Simulation summary

Crystal; Space group; Functional; Result
monoclinic Ni₄IrCu; C2/m; r²SCAN; "N(EF) with SOC 1.15 per eV per atom; cohesive energy including spin-orbit coupling 4.73 eV per atom"
rhombohedral Ni₃Au₂Ga₂; R3̄m; r²SCAN; "principal component of the electric field gradient at the gallium site 6.67 ×10²¹ V/m²; (Vxx − Vyy)/Vzz at the Ga site 0.00; abs(CQ) for Ga 27.6 MHz; Ga NQR frequency ν_NQR (highest line) 13.8 MHz"
Cs3Tl3PbI8; R-3m; r2SCAN+rVV10; "principal component of the electric field gradient at the lead site 1.02 ×10²¹ V/m²; (Vxx − Vyy)/Vzz at the Pb site 0.00"
monoclinic SrCuAlSe₃; P2₁/m; r²SCAN; atomic volume 22 Å3/atom